Calculated properties

We ran PBEsol on Co4B3 (C2/c) and found that its V/N is 8.0 Å3/atom. We ran LDA on tetragonal YSc2Ga2N5 (I4mm) and found that its V/N is 11.2 Å3/atom.